Ti4WGe3 in I4/mcm by HSE06 (remark: doubtful: it includes the strain energy of another functional's geometry) -> ΔE_f -0.64 eV atom⁻¹
MoPt2(100) surface in Immm, t_film = 8.2 Å by PBEsol -> WF 4.96 eV
Co3Sc2Zr in P-3m1, neutral missing Sc atom (site 1 of 3), 36-site supercell, all Δμ = 0 relative to the elemental phases by PET-OMat-S (machine-learned potential) -> energy of formation 2.87 eV
LaTiNO2 in P1, As substituting for O (site 6 of 8), 6.25% As by HISS -> theoretical energy separation between the highest filled and lowest empty states 1.523 eV, total magnetization of the cell 1 μ_B, largest atomic spin magnetic moment 0.313 μ_B